cubic BN, interstitial Ta; DFT (r2SCAN) (remark: the guest may have taken a host atom's site); shortest Ta–N bond length, q = +3 1.85 Å; shortest Ta–N bond length, q = +1 1.84 Å; shortest Ta–N bond length, q = 0 1.87 Å